Calculated properties

crystal, case, method, remark, A_iso(¹¹⁵In) [MHz], b(¹¹⁵In) (A∥ = a + 2b) [MHz]
bixbyite In₂O₃, "W_In–v_In center, charge +1, spin 1/2, on the In site with 6 O at a mean 2.18 Å and the In site with 6 O at a mean 2.19 Å, about C1 symmetry, nucleus: In with 6 O at 2.13 to 2.22 Å, 4.15 Å from the atom with the most spin", r²SCAN on HSE06 geometries, this charge is never the stable one; the isotropic part lacks core polarization, -25.0, 0.93